Calculated properties

P2S2Se (space group Immm) by DFT (r2SCAN) -> formation enthalpy 0.18 eV atom⁻¹
CuPdSr2 (space group R3m), (11-20)-plane biaxial strain: -2% by DFT (r2SCAN) -> atomic volume 31.4 Å^3/atom
Cd2GeSiAs4 (space group I-4), at 1.5 GPa by PET-OMAD-S (machine-learned potential) (remark: without LO-TO splitting) -> highest-frequency Γ mode without LO–TO splitting 381 cm^-1
TiGeO4 (space group I-4m2), (110)-plane biaxial strain: -3.6%, cell clamped out of plane by HISS (remark: without LO-TO splitting) -> highest-frequency Γ mode without LO–TO splitting 882 cm^-1
Zn2HgCdS4 (space group P-42m) by DFT-PBEsol -> mh* (harmonic average over directions) 0.247 m₀, G_Hill 23.83 GPa, Young's modulus (Voigt–Reuss–Hill average) 64.13 GPa, c11 86.33 GPa, c12 58.64 GPa
Cu4Pd (space group I4/m), +2.25% axial strain along [001] at fixed cross-section by DFT-PBEsol -> density of states within about 0.2 eV of the Fermi energy 0.330 states/eV per atom, strain energy 3.910 meV atom⁻¹, uniaxial stress (tension positive) 4.520 GPa
PtSn3S6Se2 (space group P3m1), -1.2% uniaxial deformation along [11-20] by rVV10 -> atomic volume 23.4 Å^3/atom
Rb2Na2TiTe4 (space group C222) by AM05 (remark: doubtful: it includes the strain energy of another functional's geometry) -> formation enthalpy -0.86 eV atom⁻¹